Computed values

compound, space group, case, functional, remark, result
ZnSiN2, I-42d, -2% biaxial strain in the (110) plane, DFT-PBEsol, -, "energy relative to the unstrained cell 11.39 meV/atom; mean in-plane stress, positive in tension -9.069 GPa"
NaBiTi2O6, #146, -, HSE03+SOC, -, volume 11.8 Å³ per atom
Sc3VO6, #146, -, OFR2, -, density of states within about 0.4 eV of the Fermi level 0.386 states/eV per atom; spin polarisation near the Fermi level 100 %; largest spin moment on one atom 1.752 μB
ordered AlAs0.75Sb0.25, #25, under biaxial strain of +1% in the (001) plane, GFN1-xTB (tight binding), -, "energy relative to the unstrained cell 0.990 meV/atom; mean in-plane stress, positive in tension 0.684 GPa"
Sc6O, P-31m, -, DFT-PBEsol, without LO-TO splitting, highest zone-center phonon frequency 376 cm⁻¹
CuAlSn2O6, R3, at 16 GPa, DFT-r2SCAN, -, density of states within about 0.2 eV of the Fermi level 0.554 states/eV per atom
Zn2PbSeS3, #8, -, r2SCAN+SOC, -, volume 23.9 Å³ per atom
K3LuBrCl5, #1, -, DFT-PBEsol, -, bulk modulus 15 GPa
Ca4N2BrI, #166, -, B3LYP+SOC, -, volume 22.3 Å³ per atom
Sc2Ni2Ge, #71, under biaxial strain of +2% in the (010) plane, DFT (LDA), -, "density of states within about 0.2 eV of the Fermi level 0.690 states/eV per atom; energy relative to the unstrained cell 8.512 meV/atom; mean in-plane stress, positive in tension 4.572 GPa"
CaZnSi, #129, -, r2SCAN+D3(BJ), -, density of states within about 0.2 eV of the Fermi level 0.149 states/eV per atom
ordered Mo2Si0.75Ge0.25, #89, -, PET-MAD-S 1.6 (machine-learned potential), -, volume 14.5 Å³ per atom
CuGa2AsS2, I-4m2, -, DFT-PBEsol, doubtful: the gap is so narrow that the bands may be crossed or inverted, computed smallest direct gap 0.044 eV
bct In, -, under uniaxial strain of +2% in the [001] direction, BLYP, -, "resistivity times mean free path, ρλ (in the basal plane) 8.843 10⁻¹⁶ Ω m²; resistivity times mean free path, ρλ (along c) 9.257 10⁻¹⁶ Ω m²"
ordered Hg0.5Zn0.5S, #8, -, DFT-HSE06, -, lowest optical phonon at the zone centre (negative if imaginary) 27.96 cm⁻¹
BaPt2Zn3, #191, -, DFT-HSE06, -, computed band gap 0.00 eV